With transition-state theory on rev-vdW-DF2//r2SCAN+rVV10 (no better than guessing on published processes), we obtain for the initial uptake of tetrakis(dimethylamido)hafnium after the inhibitor acetylacetone (enol) (100 Pa; a layer with a one-molecule gap in each cell wherever it stays) on W native oxide (a-WO3 model, OH coverage 4.1 nm⁻²) versus a-HfO2 (OH coverage 6.7 nm⁻²) (precursor at 10 Pa) (remark: this method missed its lab check on sticking probabilities; first steps on ideal surfaces, not a film's selectivity; one patch of a glass that a learned potential made; the limits are for a further step that takes 1 s or no time; this approach missed its lab check on selectivity; uptake on HfO2 is rough; uptake on oxidised W is rough) a lower limit of log10 of the uptake rate on oxidised W over that on HfO2 (150 °C) of 10.9, a lower limit of log10 of the uptake rate on oxidised W over that on HfO2 (250 °C) of 10.8, a upper limit of log10 of the uptake rate on oxidised W over that on HfO2 (150 °C) of 20.4 and a upper limit of log10 of the uptake rate on oxidised W over that on HfO2 (250 °C) of 18.5.